Simulation summary

DFT (PBEsol) predicts that Ti5Mo2C3N4 (space group Imm2) has a lattice parameter along the a axis of 3.007 Å, a lattice constant b of 4.251 Å, a unit cell dimension c of 21.16 Å, a calculated density of 6.425 g cm⁻³, an average nearest-neighbor distance ⟨d_NN⟩ of 2.107 Å and a distance from carbon to the closest atom in its first coordination shell of 2.087 Å.

DFT (PBE) predicts that Co1 Hf1 Ni1 Y1 (space group Pmc2₁, orthorhombic) ([100] axis strained uniaxially by +2.4%) has a lattice parameter along the a axis of 4.326 Å, a lattice constant b of 5.094 Å, a unit cell dimension c of 6.478 Å, a calculated density of 8.957 g cm⁻³, an average nearest-neighbor distance ⟨d_NN⟩ of 2.630 Å and a distance from nickel to the closest atom in its first coordination shell of 2.615 Å.

DFT (PBE) gives Cs2 I3 Na1 (space group P-3m1, trigonal) (remark: doubtful; without LO-TO splitting) a highest-frequency Γ mode without LO–TO splitting of 291 cm⁻¹.

DFT (PBE) gives CoNi3SiGe3 (space group Pm) (+2.25% shear strain between [100] and [010]) a DOS near E_F (about ±0.2 eV) of 0.329 states/eV per atom, a strain energy E_s of 2.559 meV per atom and a shear stress of 2.793 GPa.

PET-MAD-S 1.6 (machine-learned potential) gives O5 Sb1 Ta1 (space group I4mm, tetragonal) (remark: without LO-TO splitting) a highest-frequency Γ mode without LO–TO splitting of 999 cm⁻¹.

DFT (PBE) gives Fe1 Mn2 O4 (space group Fd-3m, cubic) (lattice fixed to that of FeNi₂O₄) a DOS near E_F (about ±0.4 eV) of 0.706 states/eV per atom, a spin polarization near E_F of -98.14 % and a maximum local spin moment of 3.311 μ_B.

DFT (PBEsol) gives cubic CsPbF₃ (uniaxial ε_[001] = +1%, ε_⊥ = 0) a lowest optical-branch frequency at the BZ center (negative for an imaginary mode) of -77.26 cm⁻¹.

DFT (PBE) gives ordered Sn₀.₂₅Si₀.₇₅ (space group P-4m2, tetragonal) (remark: doubtful: the gap is so narrow that the bands may be inverted) a hole effective mass (harmonic mean over directions) of 0.152 m₀.

r2SCAN meta-GGA gives a 2D sheet of Sc2 Se1 Te2 (in-plane uniaxial ε = +1%, ⊥ shortest lattice translation) an ionization energy of 5.69 eV.

DFT-LDA gives w-BN (space group P6₃mc, hexagonal) a bulk elastic modulus of 405 GPa. In experiments on it, the bulk modulus is 390 GPa (wurtzite, angle-dispersive XRD).

DFT (PBEsol) predicts that a 2D sheet of Se2 Ta1 (in-plane uniaxial ε = -2%, ⊥ shortest lattice translation) has a lowest optical-branch frequency at the BZ center (negative for an imaginary mode) of 135.3 cm⁻¹.

DFT (PBE) predicts that Al2 La1 O6 Y1 (space group R32, rhombohedral) has an average electron effective mass of 1.30 m₀.